Computed values

r²SCAN+rVV10 gives hexagonal Ra3Sr3Sb2N2 (11-20) (P63/mmc, No. 194) a surface energy per unit area of 0.7 J/m².
HSEsol predicts that tetragonal Al2SiTe (I-42d, No. 122) has a calculated band gap Eg of 1.5 eV.